Calculated properties

- N_O-F complex near the a-Al$_2$O$_3$/a-InGaZnO$_4$ interface, distance from interface 1 into the amorphous InGaZnO$_4$: 2.5 Å: DFT-r2SCAN (remark: one site in one model; a metastable level in HSE06; the glass itself may hold the carrier; the same calculation in HSE06 missed its lab check) Fermi level above the amorphous InGaZnO$_4$ VBM at which charge states 0 and -1 have equal formation energy 0.47 eV
- vacant O site with NH introduced, near the interface of amorphous SiO$_2$ on amorphous InGaZnO$_4$, distance from interface 1 into the amorphous SiO$_2$: 1.6 Å: DFT-r2SCAN (remark: one site in one model; one charge is only metastable; the passivant doesn't stay bonded at the defect; the same calculation in HSE06 missed its lab check) Fermi level above the amorphous InGaZnO$_4$ VBM at which charge states +1 and 0 have equal formation energy -1.06 eV